DFT results

We ran DFT-PBE on monoclinic Fe2CoNi in Cm and found that its average volume per atom is 11.4 Å3/atom.